Task: estimate the DFT-r2SCAN result for BaSrLaRuO6 in R3 (remark: doubtful: it includes the strain energy of another functional's geometry).
Answer: mixing energy relative to Ba2LaRuO6 and Sr2LaRuO6 in the R-3 structure 9.004 meV per atom